Bi$_{2}$Se$_{9}$Sr$_{9}$Y$_{2}$ in C2/m (nonmagnetic calculation) was studied in DFT (r2SCAN), where its computed band gap equals 1.32 eV.
Within hybrid DFT (HSE06), Tl7TcP8O16F16 in C2/m is found to have a computed band gap of 0.35 eV.
Within hybrid DFT (HSE06), Ge$_{3}$Te$_{6}$Y$_{2}$ in C2/m is found to have a computed band gap of 1.57 eV.
GaO$_{4}$V in I$\bar{4}$3d was studied in hybrid DFT (HSE06), where its computed band gap equals 5.32 eV.
Al$_{27}$Pt$_{9}$Y$_{4}$ in C2/m was studied in DFT (r2SCAN), where its computed band gap equals 0.00 eV.
Within DFT (r2SCAN), Ti2Mo4CoAl in R-3m is found to have a computed band gap of 0.00 eV.
PbS$_{2}$ in I4/mcm was studied in hybrid DFT (HSE06), where its computed band gap equals 0.45 eV.
SV in Cmcm was studied in hybrid DFT (HSE06), where its computed band gap equals 2.45 eV.
Within hybrid DFT (HSE06), F$_{6}$O$_{2}$PV in P1 is found to have a computed band gap of 5.15 eV.
Within G0W0 with spin-orbit coupling, Al2SeS in R3m is found to have a computed band gap of 2.86 eV.
Within G0W0 with spin-orbit coupling, As$_{2}$Te$_{2}$W in P3m1 is found to have a computed band gap of 0.97 eV.
Within hybrid DFT (HSE06), orthorhombic ZnSiN2 in Pna21 is found to have a computed band gap of 4.86 eV.
Within r2SCAN+rVV10, Al$_{3}$Te$_{6}$Y in P$\bar{3}$1c is found to have a computed band gap of 2.07 eV.
As$_{2}$Ca$_{2}$InLiTe in C2/m was studied in r2SCAN+rVV10, where its computed band gap equals 0.94 eV.
Cs$_{6}$Ga$_{4}$LiNbS$_{12}$ in C2 was studied in hybrid DFT (HSE06), where its computed band gap equals 3.54 eV.
Within DFT (r2SCAN), Ba$_{24}$LaO$_{25}$ in R$\bar{3}$m is found to have a computed band gap of 0.00 eV.